{"formula": "Li3LuBr6", "sg": "No. 5", "xc": "r2SCAN+rVV10", "electron effective mass m* along a direction tilted 10° from the reciprocal axis a* [m_0]": 1.1, "electron effective mass along b [m_0]": 1.2, "electron effective mass at 10° from the c axis [m_0]": 1.3}